With HISS, we obtain for HfIrIn₅ (P4/mmm, #123) a calculated band gap of 0.00 eV.